Simulation summary

formula, space group, case, functional, energy difference ΔE with respect to the R3m arrangement having 43% dissimilar-atom pairs [meV/atom]
MgHg₂Zn₂Te₅, R3m, "R3m ordered phase, 29% dissimilar pairs", PBEsol, 0.106